At the a learned potential, on a structure that the potential relaxed and DFT didn't level, MgB2C6 (space group Pnma) shows a volume of the MLFF-optimized structure without DFT optimization of 9.00 Å³/atom, an E_f (MLIP energy and geometry, not DFT-relaxed) of 0.001 eV atom⁻¹ and a ΔE_MLIP vs. competing phases (MLIP-relaxed, not DFT-relaxed) of 133 meV per atom. According to r2SCAN meta-GGA, CaIn2TiO6 (space group P4_2/mnm, no. 136) has a formation energy from the elements of -2.4 eV atom⁻¹. At the r²SCAN+rVV10 level, Y2Sb3 (space group P4/nmm, no. 129) (non-spin-polarized) shows a volume of 28 Å³/atom. According to diffusion Monte Carlo on cohesion (with LDA's fixed nodes, against r²SCAN), calcite-type AlBO3 (space group R-3c) has a DMC correction to E_coh of -0.01 eV atom⁻¹. At the r2SCAN meta-GGA level, Sc2RhSi2 (space group C2/m, no. 12) shows a volume of 17 Å³/atom. According to PBEsol+DMFT at 600 K with a fixed double counting, paramagnetic, NbV2Ga (space group Fm-3m, no. 225) (double counting: fixed, bands: pbesol, kelvin: 600) has an energy gap from paramagnetic DMFT of 0.0 eV, a mass renormalisation factor within DMFT of 1.40, a γ per formula unit (DMFT) of 8.5 mJ/(mol K²), a maximum persistent local magnetic moment along one axis in the paramagnetic state (DMFT) of 0.40 μB and a largest instantaneous local magnetic moment along one axis from DMFT of 1.98 μB. According to r²SCAN+U, Ba6Ni3ScHfRuO18 (space group R3m, no. 160) has an energy change from FM to the most stable non-FM ordering of -27 meV per magnetic atom. At the PBEsol+DMFT at 600 K with a fixed double counting, paramagnetic level, Fe3Al5 (space group P4/mmm, no. 123) (double counting: fixed, bands: pbesol, kelvin: 600) shows an energy gap from paramagnetic DMFT of 0.0 eV, a mass renormalisation factor within DMFT of 1.45, a γ per formula unit (DMFT) of 17.4 mJ/(mol K²), a maximum persistent local magnetic moment along one axis in the paramagnetic state (DMFT) of 0.33 μB and a largest instantaneous local magnetic moment along one axis from DMFT of 1.65 μB. At the DFT (PBEsol) level, Ca6La4Fe4Nb4As3PN12S2 (space group Amm2, no. 38) shows a D_calc of 5.54 g/cc, a signed distance to the hull of all other phases (positive above) of 45 meV per atom and a DOS at the Fermi level of 0.24 per eV per atom. At the the learned potential PET-MAD, at its own relaxed structure and not DFT's level, Sc2SnS4 (space group P2/m) shows a volume after relaxation with a machine learning potential of 23.10 Å³/atom, a MLIP formation energy (MLIP-relaxed structures) of -1.666 eV atom⁻¹ and a formation energy with respect to competing phases, with relaxations and energies from the same ML interatomic potential of 45 meV per atom. At the r2SCAN meta-GGA level, Ti2Mo2C3(001) (space group C2/m, no. 12) shows a γ_surf of 2.6 J/m². At the r²SCAN+rVV10 level, Sr2AgHgSnBi (space group P3m1, no. 156) shows a G-modulus of 25 GPa and an E-modulus of 62 GPa.